First-principles data

At the r2SCAN level, a Zn atom (bonded to 4 O; 2.48 Å from the defect) at interstitial H (charge -1; as a hydroxyl; nearest metals Zn at 2.3 Å, Zn at 2.3 Å, Zn at 2.5 Å, Zn at 2.5 Å and In at 2.6 Å) in amorphous In-Zn oxide (In:Zn = 1:5) (remark: such values missed their lab check; a learned potential made the glass; it may ionize in a larger cell; metals trap two of the electrons, and in HSE06 such forms are almost never as stable as charge +1; the sign means little, as η is near 1) shows a ⁶⁷Zn quadrupolar coupling constant C_Q of 17.0 MHz and an asymmetry parameter of the nuclear quadrupole interaction of 0.98.

At the HSE06 level, Mn on Si's site in 3C-SiC (space group F-43m) (3C polytype, charge -1, spin 2, about Cs symmetry, nucleus: Si with 4 C at 1.83 to 1.89 Å, 3.11 Å from the atom with the most spin) (remark: the isotropic part lacks core polarization) shows an eigenvalue of A(²⁹Si) closest to zero of -6.37 MHz, an intermediate-magnitude principal value of the ²⁹Si hyperfine tensor of -6.72 MHz and a largest-magnitude principal value of the ²⁹Si hyperfine tensor of -8.05 MHz.

At the PBEsol on rescaled r²SCAN geometries level, a suspended 0.61 nm diameter [100]-oriented nanowire of RhSi (space group Pnma, no. 62) (modeled as a periodic Rh6Si6 cell of 12 atoms) (remark: not checked against measurements) shows an E − E_bulk per atom at 0 K of 1.276 eV per atom and an excess energy per unit nominal surface area at 0 K of 2.31 J/m2.

At the rev-vdW-DF2 level, MoO2* on Mo(111) (1.2 nm² surface supercell) shows a Φ at 0.8 adsorbates per nm² of 4.36 eV, a mean atoms-in-molecules (Bader) net charge per adsorbate at 0.8 per square nanometre of -1.50 e, a Φ at 2.5 adsorbates per nm² of 5.01 eV, a mean atoms-in-molecules (Bader) net charge per adsorbate at 2.5 per square nanometre of -1.27 e, a Φ at 3.3 adsorbates per nm² of 4.97 eV and a mean atoms-in-molecules (Bader) net charge per adsorbate at 3.3 per square nanometre of -1.26 e.

At the r²SCAN+rVV10 level, an intact Al-Sn bond near the interface of a-Al2O3 on SnO(001) (0.7 Å into the SnO from interface 1, total charge 0, reaction: Al-Sn + HF → Al-F + H-Sn) (remark: one path at one site in one model; may include a change elsewhere in the stack; not checked against measurements) shows an E_IS relative to neutral site + HF(g) of -0.50 eV.

According to rev-vdW-DF2, CH2CH2I adsorbate on Ru(0001) predosed with 2.9 tmm per square nanometre (1.02 nm² cell, tmm: trimethylenemethane) (remark: an adsorbed state may be short-lived) has a shortest C–Ru bond length between adsorbate and surface of 2.22 Å, a shortest H–Ru bond length between adsorbate and surface of 1.93 Å, a d_max(C-H) within the adsorbate of 1.16 Å, a C–C bond length in the adsorbate of 1.49 Å and a carbon–iodine bond length in the adsorbate of 2.28 Å.

At the DD-PBE0 on HSE06 geometries level, S on O's site next to Si on Hf's site in monoclinic HfO2 (space group P21/c) (charge -1, spin 1/2, on the O site with 4 Hf at a mean 2.20 Å, about C1 symmetry, nucleus: Hf with 6 O at 2.03 to 2.21 Å and 1 S at 2.50 Å, 4.33 Å from the atom with the most spin) (remark: this charge is never the stable one; the isotropic part lacks core polarization) shows an isotropic hyperfine coupling constant of ¹⁷⁷Hf of 43.7 MHz and a dipolar ¹⁷⁷Hf hyperfine coupling constant T (A∥ = a_iso + 2T) of 4.72 MHz.

According to HISS, a nearest-neighbor Va_In–Ti_In pair in bixbyite In2O3 (space group Ia-3, no. 206) (6-fold O-coordinated In site (mean distance 2.18 Å) and 6-fold O-coordinated In site (mean distance 2.19 Å), total magnetic moment 2 μB for q = +2 and 1 μB for q = +1) (remark: the same atoms are lower as another defect; such values missed their lab check) has a FWHM at 0 K of the luminescence from electron capture by a centre of charge +2 of 0.50 eV.

At the HSE06 level, F on O's site next to Y on Zr's site in monoclinic ZrO2 (space group P21/c) (charge -1, spin 1/2, on the O site with 3 Zr at a mean 2.09 Å, about C1 symmetry, nucleus: Zr with 7 O at 2.05 to 2.29 Å, 5.71 Å from the atom with the most spin) (remark: hardly checked against measurements for such a metal; much of the isotropic part may be the PAW potential's error; the isotropic part is numerically unsure by about 3 MHz; the orbital term is left out, and may be large; the isotropic part lacks core polarization) shows a smallest-magnitude principal value of the ⁹¹Zr hyperfine tensor of -5.78 MHz, a ⁹¹Zr principal hyperfine coupling constant of intermediate magnitude of -6.91 MHz and an A(⁹¹Zr) principal value (largest in magnitude) of -7.38 MHz.

At the r²SCAN+rVV10 level, a single W adatom on Rh(111) under 3% of biaxial tension (remark: not checked against measurements; the slab's magnetism may be an artefact) shows a hopping barrier along the easiest diffusion direction of 0.478 eV.

At the RPBE//rev-vdW-DF2 level, the reaction Ir(acac)* → Ir* + acac* on Ir(100) (acac: acetylacetonate) (remark: this method puts whole depositions too far uphill) shows a reaction energy relative to isolated adsorbed species, without coadsorbate interactions of 0.00 eV.

At the rev-vdW-DF2 level, the reaction Ni(CH2CHCH2)(Cp)* + H* → Ni(CH2CHCH2)* + CpH* on Al-terminated Ni2Al3(10-11) (remark: this method puts whole depositions too far uphill) shows a reaction energy relative to isolated adsorbed species, without coadsorbate interactions of -2.73 eV.